[r2SCAN meta-GGA] tetragonal NiIr3 intermetallic in I4/mmm, tetragonal, dilute-limit Ca incorporation: ΔH_sol(Ca) = 1.14 eV, Ca solution enthalpy at saturation = 2.77 eV, V(cell with one Ca solute) − V(pristine cell) = 7.6 Å3